First-principles data

Calculations on Ta(OMe)5 adsorbed on α-cristobalite SiO2(101) with 4.9 single silanols per nm² (coverage 0.61 per nm², intact) with r²SCAN+rVV10 yield an E_def(surface) of 0.29 eV, a ΔE_def of the adsorbate of 0.56 eV, an interaction energy of the deformed adsorbate and surface of -2.26 eV and a non-local van der Waals contribution to the adsorption energy of -0.53 eV.
With LAK on r²SCAN geometries, we obtain for a Ga atom (neighbours O at 1.85, 1.86, 2.02 and 2.09 Å; H at 1.72 Å; nearest metal Zn at 2.91 Å; 1.72 Å from the defect) at interstitial H (charge -1; as H on metal; nearest metals Ga at 1.7 Å, Zn at 1.7 Å, Zn at 3.4 Å, In at 3.6 Å and Zn at 3.6 Å) in a-InGaZnO4 at a low density of 4.75 g/cm³ (remark: such values missed their lab check; a learned potential made the glass; usually not the lowest form at this charge) a ⁷¹Ga quadrupole coupling C_Q (eQV_zz/h) of -29.4 MHz and a quadrupolar asymmetry parameter ηQ of 0.25.